First-principles data

At the MS1 level, monoclinic SrBa<sub>2</sub>Sb<sub>2</sub>AsP<sub>3</sub> (Cm) shows a density of states within about 0.2 eV of the Fermi level of 0.134 states/eV per atom.

According to SOGGA, orthorhombic Nb<sub>3</sub>ZrC<sub>4</sub> (Cmmm) has a density of states within about 0.2 eV of the Fermi level of 0.346 states/eV per atom.

At the OFR2 level, cubic AlCdRhIr (F-43m) shows a density of states within about 0.2 eV of the Fermi level of 0.308 states/eV per atom and a mean Fermi velocity of 7.555 10⁵ m/s.

At the DFT (r2SCAN) level, In2SbSe (P4/mmm) shows a density of states within about 0.2 eV of the Fermi level of 0.305 states/eV per atom.